Simulation summary

Q: What does SevenNet-l3i5 (machine-learned potential) give for rhombohedral ordered MnHf$_{0.5}$Ti$_{0.5}$O$_3$ (R3)?
A: The lowest optical phonon at the zone centre (negative if imaginary) is 129.9 cm⁻¹.

Q: What does PBE give for rhombohedral Ni$_4$FeRu$_3$ (R-3m) (external pressure of 2.5 GPa)?
A: The lattice constant a is 5.157 Å, the lattice constant c is 12.62 Å, the density is 10.17 g/cm³, the mean distance to the nearest neighbour is 2.577 Å, the shortest distance from Ru to its first shell of neighbours is 2.577 Å and the longest distance from Ru to its first shell of neighbours is 2.579 Å.

Task: estimate the r2SCAN+rVV10 result for tetragonal Co$_2$PtPd (P4mm) (-2.4% equibiaxial strain in (110)).
Answer: net magnetic moment 1.2 μB per atom

Q: What does AM05 give for rhombohedral ordered LiTa$_{0.5}$Nb$_{0.5}$O$_3$ (R3) (+2% uniaxial deformation along [0001])?
A: The hole mass (harmonic mean over directions) is 1.850 m_e.